First-principles data

| Crystal | Space group | Theory | Elastic constant (C44) [GPa] | Elastic constant (C55) [GPa] | Elastic constant (C66) [GPa] |
|---|---|---|---|---|---|
| ZrRuRhZn | Pmmm | DFT-r2SCAN | 97.8 | 96.3 | 87.5 |